DFT results

V_O–N complex near the m-HfO2(001)/a-SiO2 interface, 5.9 Å from interface 1, on the monoclinic HfO2 side by HSE06 (remark: one site in one model) → net spin moment (charge state +5) 0.00 μB, length of the N atom's shortest bond, to O (charge state +5) 1.213 Å, intrinsic atomic orbital (IAO) charge of the N atom (charge state +5) 0.34 e
ScF3(100) at its fivefold site, ligand transfer F* + AlCl(CH3)2 → CH3* + AlFCl(CH3), which hands CH3 to a top Sc atom (originally bonded to 5 F; already with 1 CH3 in place of as many F), 1.62 nm² cell by HSE06-D3(BJ)//r2SCAN+rVV10 (remark: r2SCAN+rVV10 missed its lab check on barriers; a higher saddle may lie on the way; a lower path may exist; other bonds change too) → activation barrier (from the adsorbed state) 2.02 eV, transition-state energy (relative to the separated reactants) -0.22 eV, reverse barrier (from the adsorbed products) 0.24 eV